First-principles data

Y2ZnO4 in C2/m
functional: DFT (r2SCAN)
ion-clamped dielectric constant: 3.78
phonon contribution to the static permittivity: 12.2
n: 1.94
birefringence Δn: 0.063
normal-incidence reflectivity from ε∞: 0.103
electronic polarizability αe: 11.3 Å³ per formula unit